Computed values

* amorphous SiO2 with 4.1 OH per nm², etch step (*O)SiF3 + H2O(g) + H2O(g) → *OH + H2O(g) + SiF3(OH)(g) (H2O breaking the last Si-O back bond, with a second H2O as the proton's relay; once the site has reacted with 2 HF), at the Si that starts bonded to F at 1.56, F at 1.57, F at 1.57 and O at 1.60 Å, whose 1.60 Å bond breaks, 1.45 nm² cell: HSE06-D3(BJ)//r²SCAN+rVV10 with a CCSD(T) cluster correction (remark: not checked against measurements; one patch of a glass that a learned potential made; one site of one small amorphous model; the surface is metastable, as it has a lower form) simultaneous adsorption energy of both reactant molecules (below zero when bound) -1.09 eV, reaction energy from separated reactants to separated products 0.19 eV, final-state energy relative to the separated reactants (products still adsorbed) -0.65 eV, energy to remove the two co-adsorbed product molecules to the gas phase 0.84 eV